First-principles data

Cu3Au(100)/Ba2PdF6(100) / r²SCAN+rVV10 / minimum interfacial distance: 1.97 angstrom
I4/mcm Fe2B(001) on P-421m AgYTe2(001) / r²SCAN+rVV10 / minimum interfacial distance: 2.50 angstrom / interface dipole potential: 1.34 eV
Fm-3m NiSi2(110) on Pnna BiTaO4(010) / r²SCAN+rVV10 / minimum interfacial distance: 3.32 angstrom / interface dipole potential: 0.16 eV
RuO2(101)/hexagonal CdSe(10-10) / r²SCAN+rVV10 / minimum interfacial distance: 2.32 angstrom / interface dipole potential: -0.06 eV